First-principles data

Calculations on a C atom (bonded to H, N and C; one of 2 alike) of intact adsorbed pyridine on bare Cu(111) (coverage 1.14 per nm²) with r2SCAN+rVV10 yield a d(C–H) of 1.09 Å, a d(C–N) of 1.34 Å, a d(C–C) of 1.38 Å and a height relative to the topmost heavy atom of the surface before adsorption of 2.9 Å.
With r2SCAN+rVV10, we obtain for a C atom (in a molecule with no bond to the surface; bonded to H, 2 C and Ru; C-C 1.42 Å, C-Ru 2.22 Å; one of 6 alike) of intact adsorbed (benzene)(1,3-cyclohexadiene)ruthenium on amorphous SiO2 surface with OH at an areal density of 4.1 nm⁻² (at a coverage of 0.69/nm²) (remark: one small patch, and a learned potential made the glass; the surface is metastable, as it has a lower form) a d(C–H) of 1.08 Å and a height relative to the topmost heavy atom of the surface before adsorption of -0.8 Å.
Calculations on a C atom (bonded to H and 2 C; one of 5 alike) of intact adsorbed PhSH on amorphous HfO2 surface with OH at an areal density of 6.7 nm⁻² (at a coverage of 0.84/nm²) with r2SCAN+rVV10 (remark: one small patch, and a learned potential made the glass) yield a d(C–H) of 1.08 Å, a d(C–C) of 1.39 Å and a height relative to the topmost heavy atom of the surface before adsorption of -0.5 Å.
Calculations on a C atom (bonded to H and 2 C; one of 3 alike) of intact adsorbed benzaldehyde on bare TiN(100) (coverage 0.86 per nm²) with r2SCAN+rVV10 yield a d(C–H) of 1.09 Å, a min. C-C bond distance of 1.37 Å, a maximum bond distance r_max(C–C) of 1.43 Å and a height relative to the topmost heavy atom of the surface before adsorption of 2.7 Å.
Calculations on a C atom (bonded to H and 2 C) of intact adsorbed hexafluoroacetylacetone (enol) on amorphous Al2O3 surface with OH at an areal density of 7.2 nm⁻² (at a coverage of 0.90/nm²) with r2SCAN+rVV10 (remark: one small patch, and a learned potential made the glass; the surface is metastable, as it has a lower form) yield a d(C–H) of 1.08 Å, a d(C–C) of 1.39 Å and a height relative to the topmost heavy atom of the surface before adsorption of 1.5 Å.
Calculations on a C atom (in C4H10Al; bonded to 2 H, C and Al; one of 2 alike) of the adsorbed product of the step Si-H* + AlEt3 → Si-AlEt2* + C2H6 on Si(100)-(2×1), with one H on each dimer atom (coverage 0.85 per nm²) with r2SCAN+rVV10 (remark: the product may have lower forms) yield a d(C–H) of 1.10 Å, a d(C–C) of 1.53 Å, a d(C–Al) of 1.96 Å and a height relative to the topmost heavy atom of the surface before adsorption of 2.6 Å.
Calculations on a C atom (in C5H5Mg; bonded to H and 2 C) of reacted MgCp2 (split into C5H5Mg (on O and Zn) and C5H5 (on In)) on bare amorphous InGaZnO4 substrate (at a coverage of 0.86/nm²) with r2SCAN+rVV10 (remark: one small patch, and a learned potential made the glass; other products may be lower) yield a d(C–H) of 1.08 Å, a min. C-C bond distance of 1.39 Å, a maximum bond distance r_max(C–C) of 1.44 Å and a height relative to the topmost heavy atom of the surface before adsorption of 0.7 Å.
With r2SCAN+rVV10, we obtain for a C atom (bonded to 3 H and Si) of gaseous tris(dimethylamino)(methyl)silane (SiMe(NMe2)3) (free molecule) a d(C–H) of 1.09 Å and a d(C–Si) of 1.87 Å.